[DFT-PBE] Cd2TiSnO6 (space group #146) (remark: doubtful: it includes the strain energy of another functional's geometry): heat of formation = -1.81 eV/atom
[DFT-PBE] ordered GaAs0.5Sb0.5 (space group #156), (11-20) slab, 10.6-Å-thick slab: nearest-neighbor distance averaged over all atoms = 2.523 Å, film thickness measured between the outermost atomic centers = 9.235 Å, smallest interatomic separation = 2.439 Å
[DFT-PBEsol] K2Mg2SbAs (space group Imma): volume per atom = 29.0 Å3/atom
[PBEsol0] tetragonal ZrOS (space group P4/nmm), (100) surface, 14.4 Å film: theoretical band gap = 2.78 eV
[DFT (r2SCAN)] chalcopyrite zinc germanium phosphide (space group #122), Vac_{Ge} (q = 0), 32 atoms per supercell: mean outward NN displacement Δr around the defect = -0.073 Å, maximum host-atom displacement = 0.082 Å
[PBEsol+D3(BJ)] beta-mercury sulfide, (110) slab, 12.5-Å-thick slab: surface energy per unit area = 0.53 J m-2
[DFT (r2SCAN)] W4CrN5 (space group #38), O_{N} (site 3 of 5), dopant: O, 20% (remark: doubtful: differences from other cells or methods may come from unequal k-meshes, smearings or other settings): highest spin moment of any atom = 2.845 Bohr magnetons
[DFT (r2SCAN)] Ti3Sb (space group #223), Vac_{Sb} (q = 0), supercell size: 32 atoms, chemical potential limit: Ti-rich (remark: doubtful: it includes the strain energy of another functional's geometry): formation energy E_f = 3.10 eV
[HSE06@PBE] monoclinic zinc tungstate: theoretical minimum direct energy gap = 4.717 eV
[DFT (LDA)] Sn2Ge2SSe3 (space group #6): hole conductivity effective mass (directional harmonic mean) = 0.402 m_e
[PBE0@PBE] ordered Sn0.5Si0.5O2 (space group #65), (010) slab, 12.9-Å-thick slab: ionization energy = 9.00 eV
[DFT (r2SCAN)] TiTaNbC3 (space group P3m1), Sn substituting for Ta, 1 in 4: substitution energy = 5.92 eV
[r²SCAN+D3(BJ)] CsLiSO4 (space group P63), neutral O vacancy (5-fold site), 28-atom cell: theoretical maximum gap around the Fermi energy = 4.248 eV, theoretical gap between the highest occupied and lowest unoccupied levels = 4.248 eV
[DFT-PBEsol] CuAgBr2 (space group #160), (11-20) slab, 8.1-Å-thick slab: nearest-neighbor distance averaged over all atoms = 2.445 Å, film thickness measured between the outermost atomic centers = 6.906 Å, smallest interatomic separation = 2.387 Å
[DFT (LDA)] zirconium pentatelluride (ZrTe5) (space group #63), 2D sheet, 3-layer slab: vacuum work function = 4.64 eV
[PBEsol0] Sn2TiGeSe8 (space group #81): theoretical maximum gap around the Fermi energy = 2.421 eV, theoretical gap between the highest occupied and lowest unoccupied levels = 2.421 eV
[revTPSS] YScAlN3 (space group #1), Vac_{Y} (q = 0) (site 2 of 2), 24 atoms per supercell (remark: doubtful): net spin magnetisation per cell = 0.091 Bohr magnetons, highest spin moment of any atom = 0.369 Bohr magnetons
[DFT-PBE] Sb3GaSe4Te2, sheet (remark: doubtful): electron affinity = 4.62 eV
[DFT-PBE] gallium antimonide (GaSb) (space group #119): a-axis lattice constant = 5.548 Å, cell parameter along the c axis = 3.137 Å, mass per unit volume = 6.586 g cm⁻³, nearest-neighbor distance averaged over all atoms = 2.883 Å, smallest interatomic separation = 2.883 Å [measured: GaSb (F-43m): density = 5.613 g/cm³ (300 K)]
[DFT-PBE] tantala (Ta2O5) (space group #65), (010) slab, 13.1-Å-thick slab: ionization energy = 5.61 eV
[LAK] CdSc2O4 (space group #160), In_{Cd} (4-fold site), 1 out of 4 (remark: doubtful: it includes the strain energy of another functional's geometry): substitution energy = 0.83 eV
[DFT-PBE] LiAgSnSbAs (space group #25): electronic density of states near the Fermi level (within about 0.4 eV) = 0.228 states/eV per atom, energy of mixing ΔE_mix (reference states: LiAgSnSb2 and LiAgSnAs2, both in space group P-4m2) = 10.41 meV per atom
[DFT-PBE] TiVNb2O8 (space group #21): net magnetic moment μ = 0.21 μB/atom
[DFT (r2SCAN)] lithium niobite (LiNbO2), N_{O}, 1 out of 16: a-axis lattice constant = 2.919 Å, cell parameter along the c axis = 10.40 Å, mean dopant-site bond length (CN = 6) = 2.096 Å, per-atom volume change ΔV/V0 = 0.750 %